r2SCAN run on V4GaN2 (Cmcm) finished: net magnetic moment μ = 0.00 μB per atom